Computed values

the (100) GdPd2Si surface (space group No. 62) (film 7.3 angstroms in thickness) was studied in GGA-PBEsol, where its WF equals 4.56 eV.

Within r²SCAN, the (110) surface of Ge4C (space group C2/m) (10.8 Å film) is found to have a WF of 4.44 eV.

the (10-10) Mg3Pt2PdGa3 surface (space group No. 189) (film 18.1 angstroms in thickness) was studied in r²SCAN, where its WF equals 3.91 eV.

Within GGA-PBEsol, the (110) TiPdNiGa surface (space group No. 216) (film 6.4 angstroms in thickness) is found to have a WF of 4.30 eV.

The (001) surface of IrBiO4 (space group P21/c) (7.3 Å film) was studied in GGA-PBEsol, where its WF equals 5.22 eV.

the (110) PdNi2Al3 surface (space group No. 123) (film 10.3 angstroms in thickness) was studied in r²SCAN, where its WF equals 4.85 eV.

Within HSE, the (0001) TaSn2 surface (space group No. 180) (film 4.9 angstroms in thickness) is found to have a WF of 4.15 eV.

Within rev-vdW-DF2, the (100) surface of Rh2Sb (space group Pnma) (8.5 Å film) is found to have a WF of 4.22 eV.

Within BLYP, the (110) Pt3Ag5 surface (space group No. 123) (film 7.9 angstroms in thickness) is found to have a WF of 4.21 eV.

Within optB86b-vdW, a (10-10)-oriented film of Mg3Ir2PdIn3 (approximately 13 Å thick, indexed in the unit cell of the ordered structure) is found to have a WF of 4.27 eV.

Within HSE, the (100) NiAgCu2 surface (space group No. 139) (film 3.7 angstroms in thickness) (remark: doubtful) is found to have a WF of 4.38 eV.

the (110) TaV2Fe3 surface (space group No. 123) (film 9.9 angstroms in thickness) was studied in r²SCAN+rVV10, where its WF equals 4.76 eV.

the (110) Co8Al surface (space group No. 139) (film 10.5 angstroms in thickness) was studied in r²SCAN+rVV10, where its WF equals 4.44 eV.

the (100) V-phase Sc2AlSi2 surface (film 19.6 angstroms in thickness) was studied in r²SCAN, where its WF equals 3.57 eV.

the (11-20) RhPtCu2 surface (space group No. 160) (film 4.0 angstroms in thickness) was studied in r²SCAN, where its WF equals 4.67 eV.

Within HSE, a (100)-oriented film of Rh2AgSn2 (approximately 11 Å thick, indexed in the unit cell of the ordered structure) is found to have a WF of 4.36 eV.